Q: What does DFT (r2SCAN) give for Sc-substituted wurtzite GaN (33.3% cation-site substitution) ((0001) film at 0% biaxial strain, one quasi-random Ga32Sc16N48 cell, uniform polarization reversal through the layered hexagonal structure)?
A: The spontaneous polarization (half the charge switched along c) is 116.6 μC/cm².